Calculated properties

Ca2Li3O6Sb [Fddd, #70] by HSE06 => magnetic moment per atom 0.00 μ_B/atom
ordered CuIn0.0625Al0.9375Se1.5S0.5 [P1, #1] by B3LYP => magnetic moment per atom 0.00 μ_B/atom
Zr2BS [R-3m] by r2SCAN+rVV10 => magnetic moment per atom 0.00 μ_B/atom
ordered Mg0.5Cd0.5Po [R3m, #160] by r2SCAN+rVV10 => magnetic moment per atom 0.00 μ_B/atom